Calculated properties

Crystal & Symmetry & Functional & Remark & Mixing energy relative to Cd$_2$Zn$_4$S$_5$Te and Cd$_2$Hg$_4$S$_5$Te in the P3 structure [meV/atom] \\
\hline
Cd$_2$Zn$_3$HgS$_5$Te & P1 & LDA & doubtful: it includes the strain energy of another functional's geometry & -3.377 \\